DFT results

Calculations on one CO molecule in CH₂-bridged OSG (SiCOH) with CH₂ at 25% of the bridging sites (modeled as Si₃₂C₁₆O₄₈H₃₂) (at one cell's bottleneck, in a ring of 7 Si and 7 O atoms, centred 2.46 Å from the nearest atom of the undisturbed glass, closest contact C to O 2.69 Å, at the transition state) with r²SCAN+rVV10 (remark: the glass is a bond-switching model) yield a net charge of the molecule from Bader analysis of -0.02 e, a bond distance within the molecule of 1.139 Å, a Δr_max of the host atoms of 0.23 Å and a glass-network distortion energy ΔE_dist of 0.18 eV. With ωB97M-V/SMD//B3LYP-D4, we obtain for Si–O bond cleavage in Si(OH)₃-OSiH₃ (a cluster model of SiO₂) by F⁻ in aqueous solution (no further explicit waters, etchant at 1 mol/L, associative path) (remark: this method missed its lab check; the change with temperature is unreliable; with so few waters the separated reactants lie too high, so the etchant seems too reactive) a ΔG‡ at 80 °C (maximum rise in G from the reactants or any prior minimum) of 43.6 kJ/mol and a log10 of the pseudo-first-order Eyring rate constant per bond in s⁻¹ at 80 °C and 1 mol/L etchant of 6.4. With r²SCAN+rVV10, we obtain for atomic N adsorbed on Si(100)-(2×1), with one H on each dimer atom (coverage 0.85 per nm²) (remark: the gap nearly closes, so it's sensitive to the cell and method; a bond of the surface opens) a shortest N_ads–Si_surf bond distance of 1.68 Å. With r²SCAN-D4//ωB97X-D3(BJ), we obtain for the gas-phase dissociative electron attachment e⁻ + Y(EtCp) → Y + EtCp⁻ (remark: not checked against measurements; a ground state's spin is unsure; an atom's spin-orbit lowering may be too small) a 0 K thermochemical limit for the reaction of 2.05 eV. Calculations on I loss from SiI₃OC(CH₃)(CHC(CH₃)(O))* to form SiI₂OC(CH₃)(CHC(CH₃)(O))* + I* on IrSi(011) (Si-terminated, axis convention b < a < c) with r²SCAN+rVV10//rev-vdW-DF2 (remark: the same calculation in rev-vdW-DF2 missed its lab check; the barrier may be too low, as DFT didn't follow the whole path) yield a transition-state energy relative to the gas-phase reactant of -2.38 eV. Calculations on an Co atom dissolved interstitially in amorphous TiO₂ (charge +2, mean over cells) with DD-PBE0 on r²SCAN geometries (remark: not checked against measurements; a learned potential made the glass; a saddle is unconfirmed) yield an energy barrier to migrate 10 Å from the most stable site of 2.08 eV. Calculations on TaF₅ + Si₂H₆ → Ta(SiH₃)F₄ + SiH₃F (silylation, gas phase) with CCSD(T)//ωB97X-D3(BJ) (remark: not checked against measurements; its basis overbinds saddles with such heavy atoms, so the barrier is probably too low) yield an enthalpy of the singlet transition state relative to the separated reactants at 298 K of 106.4 kJ/mol. Calculations on the band of the S-C stretch of CH2 bonded to C and S (mixed with the skeletal bend at Ru bonded to 9 Ru and S; one mode per cell) at the reacting site after the step EtSH → SEt* + H* (EtSH dissociates at a bond to H) on clean Ru(0001) surface (1.0 nm² cell) with PBEsol (remark: the product may have lower forms) yield an average bond length for the stretching mode of 1.834 Å. With ωB97M-V//r²SCAN+rVV10, we obtain for the reaction O-H* + Hf(OiPr)4 → O-Hf(OiPr)3* + iPrOH (Hf(OiPr)4 = tetraisopropoxohafnium) at a full inhibitor layer of bis(dimethylamino)dimethylsilane (bound by SiMe2(NMe2)2 + H* → SiC4H12N* + C2H7N; 2.1 per nm²) on a-SiO₂ with a surface OH coverage of 4.1 per nm² (1.45 nm² cell) (remark: not checked against measurements; one patch of a glass that a learned potential made; the separated products may be too high; the slab has a lower form) an overall reaction energy, separated reactants to separated products of -0.52 eV. With rev-vdW-DF2, we obtain for adsorbed AlH₂(N(CH₃)₂) on Al₃Ti(110) with Al termination (remark: this method missed its lab check on binding energies; some starts fell apart, so it may be short-lived) a harmonic-oscillator adsorption free energy at 10 Pa, 200 °C of -0.88 eV, a harmonic-oscillator adsorption free energy at 10 Pa, 300 °C of -0.60 eV and a harmonic-oscillator adsorption free energy at 10 Pa, 400 °C of -0.33 eV. Calculations on MoOCl4 adsorbed on a full inhibitor layer of butylphosphonic acid (bound by BuPO3H2 → PC4H10O3* + ½ H2; 5.9 per nm²) on clean Mo(110) surface (1.54 nm² cell) with r²SCAN+rVV10 (remark: the adsorbed precursor is ionized, so this holds only at about one per cell) yield a minimum Mo(molecule)–H(inhibitor) distance of 2.78 Å, a vertical position of the precursor's Mo atom relative to the topmost non-hydrogen atom of the unperturbed layer, positive above of 2.9 Å and a Q_Bader(adsorbate) of -0.73 e. With LAK on r²SCAN geometries, we obtain for an In atom (neighbours O at 2.05, 2.11, 2.12, 2.16 and 2.23 Å; nearest metal In at 3.28 Å; 4.94 Å from the defect) at an O vacancy (charge +1; the missing O was bonded to 1 In and 2 Zn; nearest metals In at 1.9 Å, Zn at 2.4 Å, Zn at 2.7 Å, Ga at 3.2 Å and Ga at 3.4 Å) in amorphous InGaZnO4 of low density (4.75 g/cm³) (remark: a learned potential made the glass; this form is never the stable one in HSE06) a s-orbital spin population in the atom's PAW sphere of 0.006 electrons, a np↑ − np↓ within the atomic PAW sphere of 0.000 electrons and a nd↑ − nd↓ in the atom's PAW sphere of 0.000 electrons.